At the DD-PBE0 level, LiNbO3-type TaLiO$_{3}$ (-3% uniaxial strain along [0001]) shows a calculated energy gap of 5.84 eV. In the lab, unstrained TaLiO3 (R3c) shows a band gap of 4.6 eV.
According to hybrid DFT (HSE06), Heusler Pd$_{2}$LiSi has a calculated energy gap of 0.00 eV.